Calculated properties

amorphous InGaZnO4 of low density (5.24 g/cm³), In atom (neighbours O at 2.08, 2.09, 2.10, 2.16 and 2.34 Å; nearest metal Ga at 2.99 Å; 2.96 Å from the defect) at an O vacancy holding two H (charge +1; as two H on metals; the missing O was bonded to 2 Ga and 2 Zn; nearest metals Ga at 1.8 Å, Zn at 2.1 Å, Ga at 2.7 Å, Zn at 3.0 Å and Zn at 3.6 Å)
functional: r2SCAN
remark: a learned potential made the glass; the structure isn't a minimum in HSE06; this form is never the stable one in HSE06
net s spin on the atom (in its PAW sphere): -0.002 electrons
net p spin on the atom (in its PAW sphere): -0.002 electrons
net d spin on the atom (in its PAW sphere): 0.000 electrons

amorphous indium gallium zinc oxide with an atomic ratio of In:Ga:Zn = 3:1:2, In atom (neighbours O at 2.07, 2.13, 2.17, 2.17, 2.46 and 2.61 Å; nearest metal In at 3.27 Å; 4.53 Å from the defect) at interstitial H (charge 0; as H on metal; nearest metals Zn at 1.7 Å, Zn at 1.8 Å, Zn at 3.0 Å, In at 3.6 Å and In at 3.7 Å)
functional: LAK on r2SCAN geometries
remark: a learned potential made the glass; the structure isn't a minimum in HSE06; this form is never the stable one in HSE06
net s spin on the atom (in its PAW sphere): -0.002 electrons
net p spin on the atom (in its PAW sphere): -0.001 electrons
net d spin on the atom (in its PAW sphere): 0.001 electrons

amorphous In-Ga-Zn oxide (In:Ga:Zn = 1:3:6), Zn atom (neighbours O at 1.90, 1.92, 1.96 and 2.40 Å; nearest metal Ga at 2.96 Å; 4.17 Å from the defect) at an O vacancy holding one H (charge 0; as H on metal; the missing O was bonded to 2 Ga and 1 Zn; nearest metals Ga at 1.8 Å, Zn at 2.0 Å, Ga at 2.4 Å, Zn at 2.5 Å and Zn at 3.1 Å)
functional: LAK on r2SCAN geometries
remark: a learned potential made the glass; it may ionize in a larger cell; this form is never the stable one in HSE06
net s spin on the atom (in its PAW sphere): 0.004 electrons
net p spin on the atom (in its PAW sphere): 0.003 electrons
net d spin on the atom (in its PAW sphere): 0.001 electrons

amorphous indium gallium zinc oxide with an atomic ratio of In:Ga:Zn = 1:2:1, Ga atom (neighbours O at 1.81, 1.84 and 1.86 Å; nearest metal Zn at 2.86 Å; 3.18 Å from the defect) with the most spin in its sphere at an O vacancy holding one H (charge 0; as H on metal; the missing O was bonded to 1 In, 1 Ga and 1 Zn; nearest metals Ga at 1.8 Å, In at 2.1 Å, Zn at 2.5 Å, Ga at 2.9 Å and Zn at 3.1 Å)
functional: HSE06 on r2SCAN geometries
remark: a learned potential made the glass; it may ionize in a larger cell; this form is never the stable one in HSE06
net s spin on the atom (in its PAW sphere): 0.057 electrons
net p spin on the atom (in its PAW sphere): 0.081 electrons
net d spin on the atom (in its PAW sphere): 0.016 electrons